DFT results

## spinel TiCrCuS4 (Imma, No. 74), +0.5% isotropic strain within the (100) plane
PBEsol results
total magnetic moment per atom: 0.41 μ_B/atom

## monoclinic VTiS2Se2 (P2/m, No. 10)
PBEsol results
total magnetic moment per atom: 0.00 μ_B/atom